First-principles data

We ran WC on BaAuInGe2 (I4mm) (on the lattice of BaAuAlGe2) and found that its near-Fermi-level density of states (DOS, window half-width ≈ 0.2 eV) is 0.342 states/eV per atom.
We ran DFT-HSE06 on rocksalt lead monoselenide (Fm$\bar{3}$m, #225) (2 GPa) and found that its theoretical lowest direct bandgap is 0.640 eV. In experiments on PbSe (rocksalt, Fm-3m) at ambient pressure, the smallest direct gap is 0.29 eV (300 K, direct).
When AgAlSTe (I2$_1$2$_1$2$_1$, #24) is calculated with DD-RSH-CAM, the theoretical bandgap energy is 2.3 eV.
When Pd$_2$S$_2$IBr$_3$ (Pm, #6) is calculated with LDA+SOC, the theoretical bandgap energy is 0.0 eV.
When RbScO$_2$ (P6$_3$/mmc, #194) (3 GPa) is calculated with DFT-PBEsol, the low-frequency dielectric constant is 16.
When LuGaAl$_2$Se$_6$ (R3m, #160) is calculated with r²SCAN+D3(BJ)-ATM, the theoretical lowest direct bandgap is 0.934 eV.
We ran DFT-r2SCAN on Sn4S5 (I4/m) (+1.2% biaxial strain in the (110) plane) and found that its cell parameter along the c axis is 5.654 angstrom, its density is 4.717 g/cm^3, its average distance from each atom to its closest neighbor is 2.680 angstrom, its d$_{min}$(Sn–first shell) is 2.664 angstrom, its largest Sn–ligand distance in the first coordination shell is 2.925 angstrom and its perpendicular strain ε$_⊥$ along the (110) normal is -0.996 %.
We ran TM on NbVN (P31m, #157) and found that its E$_{form}$ is -1.0 eV/atom.
We ran DFT-r2SCAN on InSb$_2$ (P$\bar{3}$m1, #164) and found that its resistivity–mean free path product in the basal plane is 9.274 10⁻¹⁶ Ω m² and its c-axis resistivity scaling figure of merit (ρ$_{0λ}$) is 8.827 10⁻¹⁶ Ω m².
We ran DFT-r2SCAN on WPtAg (P4/nmm) (+2.4% biaxial strain in the (001) plane, other dimensions held) and found that its lowest ω$_{opt}$(Γ) (< 0 if imaginary) is 20.98 cm^-1.
When Zn$_5$HgO$_6$ (C2/m, #12) is calculated with DFT-PBEsol, the E$_{form}$ is -1.1 eV/atom.
We ran rev-vdW-DF2 on ScPd$_4$ZnGa$_2$ (P4/mmm, #123) (remark: doubtful: it includes the strain energy of another functional's geometry) and found that its E$_{form}$ is -0.7 eV/atom.